First-principles data

With PBEsol, we obtain for Zn incorporated on the Bi sublattice (ZnBi) in BiFeO3 in R-3 (1-in-8 replacement) an avg. dopant–NN distance (3 neighbors) of 1.973 Å and a relative change in volume per atom of -10.46 %. With r²SCAN+D3(BJ), we obtain for C incorporated on the S sublattice (CS) in GaS in R-3m (1-in-14 replacement) (remark: doubtful) an avg. dopant–NN distance (3 neighbors) of 1.945 Å. Calculations on Pt incorporated on the Te sublattice (PtTe) (3-fold site) in β-As2Te3 (1-in-21 replacement) with r²SCAN+rVV10 yield an avg. dopant–NN distance (3 neighbors) of 2.550 Å and a relative change in volume per atom of -1.975 %. With r²SCAN, we obtain for O incorporated on the F sublattice (OF) (site 1 of 3) in CaF5Pd in C2/c (doped with 5% oxygen) (remark: doubtful: the cells may be in different spin or electronic states, so their differences needn't come from the stated change) an avg. dopant–NN distance (3 neighbors) of 2.074 Å and a relative change in volume per atom of -6.150 %. Calculations on Sb incorporated on the S sublattice (SbS) (site 1 of 3) in BaCu3InS4 in Ama2 (1-in-16 replacement) with r²SCAN (remark: doubtful: the result may have an error that comes from the set-up or the analysis) yield an avg. dopant–NN distance (3 neighbors) of 2.567 Å. With r²SCAN+D3(BJ), we obtain for Ta incorporated on the Nb sublattice (TaNb) in Hf2NbS3Te3 in P3m1 (1-in-4 replacement) (remark: doubtful: the cells may differ in a second way, such as a distortion that only some of them made, so their differences needn't come from the stated change) an avg. dopant–NN distance (3 neighbors) of 2.431 Å. Calculations on I incorporated on the Se sublattice (ISe) (3-fold site) in CuScSe2 in P3m1 (1-in-18 replacement) with r²SCAN yield an avg. dopant–NN distance (3 neighbors) of 2.980 Å and a relative change in volume per atom of 1.060 %. Calculations on Bi incorporated on the S sublattice (BiS) (site 3 of 7) in S7SeSn3Zr in P1 (1-in-14 replacement) with r²SCAN+D3(BJ) yield an avg. dopant–NN distance (3 neighbors) of 2.796 Å and a relative change in volume per atom of 6.168 %. With r²SCAN+D3(BJ), we obtain for Si substituting for Te in hexagonal GaTe in P63/mmc (25% Si) an avg. dopant–NN distance (3 neighbors) of 2.382 Å and a relative change in volume per atom of -8.663 %. With r²SCAN, we obtain for F incorporated on the O sublattice (FO) (next to 1 Ca and 2 Sn) in CaK2O4Sn in P2/m (1-in-16 replacement) (remark: doubtful: the result may have an error that comes from the set-up or the analysis) an avg. dopant–NN distance (3 neighbors) of 2.460 Å. With r²SCAN+D3(BJ), we obtain for Sn incorporated on the Te sublattice (SnTe) (site 1 of 5) in In2Te5(I) (doped with 5% tin) an avg. dopant–NN distance (3 neighbors) of 2.903 Å and a relative change in volume per atom of -0.177 %. Calculations on S incorporated on the Se sublattice (SSe) in a sheet of Se2Ta (1-in-24 replacement) with r²SCAN yield an avg. dopant–NN distance (3 neighbors) of 2.439 Å. Calculations on Cl incorporated on the Se sublattice (ClSe) (next to 2 Mo and 1 Sn) in a sheet of MoSe4Sn (1-in-24 replacement) with r²SCAN (remark: doubtful: the result may have an error that comes from the set-up or the analysis) yield an avg. dopant–NN distance (3 neighbors) of 2.723 Å. Calculations on Pb incorporated on the Sb sublattice (PbSb) (site 3 of 4) in S3Sb2 in P-1 (1-in-16 replacement) with r²SCAN+D3(BJ) yield an avg. dopant–NN distance (3 neighbors) of 2.864 Å. Calculations on S substituting for O (site 7 of 8) in AgNb3O8 in Cm (12.5% S) with HSE06 yield an avg. dopant–NN distance (3 neighbors) of 2.463 Å and a relative change in volume per atom of 20.85 %. Calculations on Si incorporated on the B sublattice (Si_B) in B2BaO6V in R-3 (1-in-8 replacement) with r²SCAN yield an avg. dopant–NN distance (3 neighbors) of 1.663 Å and a relative change in volume per atom of 3.527 %.